Q: What does r²SCAN+rVV10 give for a (110) slab of Ti5Te4 [I4/m, No. 87]?
A: The E_vac − EF is 3.82 eV.